crystal	space group	method	remark	energy relative to the composition-weighted average of YAg and ScAg in their Pm3̄m forms [meV atom⁻¹]
YSc₃Ag₄	Im3̄m, #229	DFT (LDA)	doubtful: it includes the strain energy of another functional's geometry	20.20